Simulation summary

Within DFT-HSE06, CsCrTe2 (R-3m, #166) is found to have a magnetic moment of 0.75 Bohr magnetons per atom.

Within r²SCAN+SOC, Ti substituting for Sc (site 1 of 3) in Sc3In3AlN7 (R3m) (1 in 9) is found to have an energy of substitution of 1.01 eV.

Within DFT-HSE06, Ca4Cd3Ag (Im-3m, #229) is found to have a volume of 28.2 Å^3/atom.

The (010) surface of CdHg2S3 (Cc) (6.2 Å film) was studied in DFT-PBEsol, where its CBM depth below vacuum equals 4.50 eV.